Simulation summary

1. Ru(CH2CHCHCH2)(CO)3* + O* → Ru(CH2CHCHCH)(CO)3* + OH* step on the (0001) surface of Ru: optB88-vdW//rev-vdW-DF2 (remark: this method puts whole depositions too far uphill) reaction energy (each species adsorbed separately) 0.44 eV
2. cyclo[CH(O)CHCHCHCH]_ads → Cp_ads + O_ads on the (110) facet of Mo: optB88-vdW//rev-vdW-DF2 (remark: not checked against measurements) reaction energy (each species adsorbed separately) -1.65 eV
3. clean (111) surface of Rh, reaction Et* + H* → C2H6 (ligand's removal by adsorbed hydrogen; following C2H6 → Et* + H*), 0.99 nm² simulation cell: r2SCAN+rVV10 (remark: not checked against measurements; r2SCAN+rVV10's magnetism here may be an artefact) reaction energy (to the separated products) 0.44 eV, reaction energy (to the adsorbed products, before desorption) 0.04 eV, desorption energy of the gaseous product 0.40 eV
4. WO2Cl2* + H* → WO2Cl* + HCl* step on the (110) surface of W: optB88-vdW//rev-vdW-DF2 (remark: this method puts whole depositions too far uphill; a pose with a barely broken bond is lower) reaction energy (each species adsorbed separately) 1.71 eV